Simulation summary

Calculations on a surface Al atom (bonded to F and 3 N; 1.7 Å below the adsorbate-free surface's top heavy atom) beside intact adsorbed HBr on (0001) surface of AlN with three fluorine atoms for every four outermost aluminum atoms (surface coverage 1.00 nm⁻²) with PBEsol ΔSCF on r²SCAN+rVV10 geometries (remark: its lab check passed, but had no case like this; the slab has an unscreened polarization field; the slab's own field lowers the top's lines by roughly 0.55 eV against the substrate's; its calibration, in a metal, may not carry over; at best metastable, as a reacted form is lower; a bond of the surface opens) yield an EB(Al 2p3/2) (adsorbate-free surface E_vac = 0, calibrated to one experimental line) of 79.55 eV. With RPBE ΔSCF on r²SCAN+rVV10 geometries, we obtain for a surface Al atom (bonded to 8 Al, and to F of the adsorbate; 0.4 Å above the adsorbate-free surface's top heavy atom) beside reacted NF3 (split into N (on Al) and 3 × F (on Al)) on uncovered (111) face of aluminum (surface coverage 0.91 nm⁻²) (remark: its lab check passed, but had no case like this; other products may be lower) an Al 2p3/2 core-level binding energy (CLBE, Fermi-level reference, aligned to one measured peak) of 73.19 eV and an Al 2p3/2 core-level shift with respect to the substrate line of 0.55 eV. With HSE06 ΔSCF on r²SCAN+rVV10 geometries, we obtain for a surface Al atom (bonded to 2 F and O, and to F of the adsorbate; level with the adsorbate-free surface's top heavy atom) beside reacted CF2 (split into CF (on Al and O) and F (on Al)) on amorphous Al2O3 with 7.2 F per nm² (coverage 0.90 per nm²) (remark: its lab check passed, but had no case like this; one small patch, and a learned potential made the glass; the surface is metastable, as it has a lower form; its calibration, in a metal, may not carry over; other products may be lower) an EB(Al 2p3/2) (adsorbate-free surface E_vac = 0, calibrated to one experimental line) of 81.33 eV.